DFT results

## addition MoO2Cl2(g) + HCHO(g) → Mo(HCOO)(OH)Cl2(g)
ωB97X-D3(BJ) results
Hirshfeld charge on Mo in the product: 0.73 e
Hirshfeld charge on C in the product: 0.20 e

## the gas-phase addition MoOCl4 + H2O → Mo(OH)2Cl4
ωB97X-D3(BJ) results
Hirshfeld charge on Mo in the product: 0.84 e

## the gas-phase reaction MoO2Br2 + Si(OH)(OSiH3)3 → MoO(OSi(OSiH3)3)(OH)Br2, second reactant: a molecular model of a lone silanol; surface modeled: silica
ωB97X-D3(BJ) results
Hirshfeld charge on Mo in the product: 0.89 e

## addition MoO2Br2(g) + CH4(g) → Mo(CH3O)(OH)Br2(g)
ωB97X-D3(BJ) results
Hirshfeld charge on Mo in the product: 0.70 e
Hirshfeld charge on C in the product: -0.02 e